Calculated properties

According to rev-vdW-DF2, In2Ga2N3Sb (space group P3m1) has a lattice parameter a of 3.294 Å, a c-axis length of 14.70 Å, a crystal density of 6.405 g/cm3 and a mean NN distance of 2.133 Å.
According to DFT (r2SCAN), Th2CeO6 (space group Immm) (-0.8% uniaxial strain along [001]) has a lattice parameter a of 3.942 Å, a length of lattice vector b of 5.555 Å, a c-axis length of 11.68 Å, a crystal density of 9.093 g/cm3, a mean NN distance of 2.379 Å and a minimum first-shell distance around Ce of 2.365 Å.